First-principles data

compound  system  method  remark  DOS(E$_F$) [states/(eV atom)]
Ir$_{60}$Ta$_{15}$N$_{25}$ (amorphous)  structure obtained by quenching the liquid  r²SCAN on PBEsol geometries  its elements have begun to separate, so it may depend on the cell's size; a learned potential made the glass  0.62
Ru$_{36}$Ta$_{54}$N$_{10}$ (amorphous)  structure obtained by quenching the liquid  r²SCAN on PBEsol geometries  a learned potential made the glass  0.65